DFT results

Ni3PtN [Pm-3m]; DFT (r2SCAN); volume: 11 Å³ per atom
AgInSiTe4 [I-4]; DFT (r2SCAN); volume: 34 Å³ per atom